When Ir<sub>2</sub>CuPd (space group F222, No. 22) is calculated with GGA-PBEsol (remark: doubtful), the ΔE<sub>mix</sub> vs. I41/amd IrCu and I41/amd IrPd is -28.81 meV/atom.